Computed values

With r2SCAN+rVV10, we obtain for MgInBr<sub>3</sub> (Pnma) an orientationally averaged effective hole mass (harmonic average) of 0.953 m₀.
Calculations on K3TaSeTe3 (R3m) with DFT-r2SCAN yield an orientationally averaged effective hole mass (harmonic average) of 0.711 m₀.
Calculations on Sr<sub>3</sub>ZrTi<sub>2</sub>O<sub>9</sub> (P-3m1) with TASK (remark: doubtful) yield an orientationally averaged effective hole mass (harmonic average) of 1.653 m₀.
Calculations on Ga3Al2P4As (R3m) (+0.5% biaxial strain in the (0001) plane) with TPSS yield an orientationally averaged effective hole mass (harmonic average) of 0.242 m₀, an energy difference ΔE with respect to the unstrained lattice of 0.512 meV per atom and a direction-averaged in-plane stress σ<sub>ip</sub> (positive for tension) of 0.897 GPa.
With DFT-r2SCAN, we obtain for RbMnBiCl<sub>6</sub> (P312) (remark: doubtful) an orientationally averaged effective hole mass (harmonic average) of 4.541 m₀.
With rev-vdW-DF2, we obtain for Bi<sub>2</sub>OS<sub>2</sub> (P4/nmm) (under 2 GPa pressure) an orientationally averaged effective hole mass (harmonic average) of 0.202 m₀.
With LMBJ, we obtain for K<sub>3</sub>AlP<sub>2</sub> (C2/c) (remark: doubtful) an orientationally averaged effective hole mass (harmonic average) of 2.672 m₀.
With DFT-PBEsol, we obtain for half-Heusler TiPtGe (F-43m) an orientationally averaged effective hole mass (harmonic average) of 0.646 m₀.
With r2SCAN+rVV10, we obtain for Sr<sub>2</sub>TaNbN<sub>2</sub>O<sub>4</sub> (P4cc) (remark: doubtful) an orientationally averaged effective hole mass (harmonic average) of 0.536 m₀.
Calculations on PbTa<sub>2</sub>O<sub>2</sub>F<sub>8</sub> (P-1) with rev-vdW-DF2 (remark: doubtful) yield an orientationally averaged effective hole mass (harmonic average) of 2.464 m₀.
Calculations on SnC<sub>2</sub>O<sub>4</sub> (tin oxalate) (C2/c) with vdW-DF-cx (remark: doubtful) yield an orientationally averaged effective hole mass (harmonic average) of 1.401 m₀.
With DFT-PBEsol, we obtain for Ga<sub>2</sub>B<sub>3</sub>N<sub>5</sub> (Cm) (+1.5% (010) biaxial strain, out-of-plane dimension fixed) (remark: doubtful) an orientationally averaged effective hole mass (harmonic average) of 0.651 m₀.
Calculations on ZnSiN2 (R3m) with PBEsol+D3(BJ) yield an orientationally averaged effective hole mass (harmonic average) of 0.597 m₀.
Calculations on Al<sub>7</sub>NP<sub>6</sub> (I-4m2) with DFT-PBEsol yield an orientationally averaged effective hole mass (harmonic average) of 0.371 m₀.
Calculations on PbGeIn<sub>2</sub>F<sub>10</sub> (C2) with MGGAC (remark: doubtful) yield an orientationally averaged effective hole mass (harmonic average) of 4.635 m₀.
With DFT (LDA), we obtain for C8H5FN2O6 (P-1) (remark: doubtful) an orientationally averaged effective hole mass (harmonic average) of 8.022 m₀.